Compound  Space group  Theory  Remark  Formation energy from the elements [eV/atom]
WTiSiC3  P3m1  HSE  doubtful: it includes the strain energy of another functional's geometry  0.12
Y8PtP3Te4  R-3m  PET-OMAD-S (machine-learned potential)  -  -1.51